Computed values

According to MACE-MPA-0 (machine-learned potential), a 2D slab of MoTeSe has a formation energy per atom of -0.43 eV atom⁻¹.